Q: What does HSE06-D3//r²SCAN+rVV10 give for EtSH adsorbed on GaN(0001), with three Cl for every four top Ga atoms (coverage 0.95 per nm², intact) (remark: not checked against measurements; the slab has an unscreened polarization field)?
A: The adsorption energy (negative if bound) is -0.34 eV.

Q: What does RPBE give for C2H6 on the clean Ta-terminated (0001) surface of θ-TaN (coverage 1.12 per nm², intact) (remark: the same calculation in r2SCAN+rVV10 missed its lab check; the surface is metastable, as it has a lower form)?
A: The adsorption energy (negative if bound) is -0.01 eV.

Task: estimate the r²SCAN+rVV10 result for InMe3 adsorbed on bare anatase TiO2(001) (coverage 0.78 per nm², intact) (remark: not checked against measurements; partly dissociated, with a bond stretched by over 18%; the real surface's reconstruction is left out; the surface is metastable, as it has a lower form; at best metastable, as a reacted form is lower in r2SCAN+rVV10; a bond of the surface opens).
Answer: adsorption energy (negative if bound) -1.91 eV

Task: estimate the r²SCAN+rVV10//rev-vdW-DF2 result for SiH2I2 adsorbed on Si-terminated PtSi(011) (axes b < a < c) precovered with 4.4 PF3 per nm² (1.58 nm² cell) (remark: the same calculation in rev-vdW-DF2 missed its lab check on clean surfaces; the layer has a lower arrangement that the search missed; the search may have missed a lower arrangement of the layer).
Answer: adsorption energy E_ads (negative = bound) -0.50 eV

Task: estimate the RPBE//rev-vdW-DF2 result for H2O on Ir(111) with 1.9 hfac nm⁻² preadsorbed (1.61 nm² cell, hfac: hexafluoroacetylacetonate) (remark: the same calculation in rev-vdW-DF2 missed its lab check on clean surfaces; the layer rearranges into a higher form than its reference, and a lower one may exist).
Answer: adsorption energy E_ads (negative = bound) 0.11 eV

Task: estimate the vdW-DF2 result for Si2H6 adsorbed on the clean Al(111) surface (coverage 0.91 per nm², intact) (remark: the same calculation in r2SCAN+rVV10 missed its lab check).
Answer: adsorption energy (negative if bound) -0.29 eV

Q: What does rev-vdW-DF2 give for Mo(C6H6)2 adsorbed on CO-precovered Mo(110) with 9.1 CO per nm² (1.75 nm² cell) (remark: this method missed its lab check on clean surfaces; the program warned about an electronic state)?
A: The adsorption energy E_ads (negative = bound) is -2.27 eV and the change in adsorption energy relative to the clean surface (positive = weaker binding) is -0.26 eV.

Task: estimate the HSE06-D3//r²SCAN+rVV10 result for SiH3(NMe2) adsorbed on AlN(0001), with OH on three in four of the top Al atoms and H2O on the rest (coverage 1.00 per nm², intact) (remark: not checked against measurements; the slab has an unscreened polarization field; the surface is metastable, as it has a lower form; at best metastable, as a reacted form is lower in r2SCAN+rVV10).
Answer: adsorption energy (negative if bound) -0.58 eV

Task: estimate the RPBE//rev-vdW-DF2 result for IrF6 adsorbed on an IrSi(011) slab (axes b < a < c), Si-terminated and precovered with 7.6 Cl per nm² (1.57 nm² cell) (remark: the same calculation in rev-vdW-DF2 missed its lab check on clean surfaces).
Answer: adsorption energy E_ads (negative = bound) -0.38 eV

Q: What does HSE06-D3//r²SCAN+rVV10 give for Ti(OiPr)4 adsorbed on hydroxylated wurtzite ZnO(0001), with 5.6 bridging OH per nm² (coverage 0.69 per nm², intact) (remark: not checked against measurements; partly dissociated, with a bond stretched by over 18%; the slab has an unscreened polarization field; a bond of the surface opens)?
A: The adsorption energy (negative if bound) is -2.79 eV.

Task: estimate the RPBE-D3//r²SCAN+rVV10 result for InMe3 adsorbed on fluorinated MgO(111), with 13.1 bridging F per nm² (coverage 1.09 per nm², intact) (remark: not checked against measurements).
Answer: adsorption energy (negative if bound) -0.55 eV

Task: estimate the ωB97M-V//r²SCAN+rVV10 result for Si2Cl6 adsorbed on fluorinated bixbyite In2O3(111), with 3.4 bridging F per nm² (coverage 0.56 per nm², intact) (remark: not checked against measurements; at best metastable, as a reacted form is lower in r2SCAN+rVV10; a bond of the surface opens).
Answer: adsorption energy (negative if bound) -1.47 eV

Task: estimate the rev-vdW-DF2 result for Al(CH3)2F adsorbed on Al-terminated D023-ZrAl3(110) (remark: this method missed its lab check; some starts fell apart, so it may be short-lived).
Answer: adsorption energy E_ads (negative = bound) -1.53 eV and formation energy referenced to solid Al and gas-phase CH4, HF and H2 -1.63 eV

Q: What does HSE06-D3//r²SCAN+rVV10 give for Sn(NMe2)4 adsorbed on bare Cu2O(111) (coverage 0.81 per nm², intact) (remark: not checked against measurements)?
A: The adsorption energy (negative if bound) is -3.86 eV.

Task: estimate the RPBE-D3//r²SCAN+rVV10 result for CF4 on Ge(100)-(2×1) where every dimer carries one OH on one atom and one H on the other, the OH always on the same side of the row (coverage 0.78 per nm², intact) (remark: not checked against measurements).
Answer: adsorption energy (negative if bound) -0.13 eV

Q: What does r²SCAN+rVV10 give for hexafluorobutadiene adsorbed on bare GaAs(110) (coverage 0.74 per nm², intact) (remark: this method missed its lab check)?
A: The adsorption energy (negative if bound) is -1.14 eV.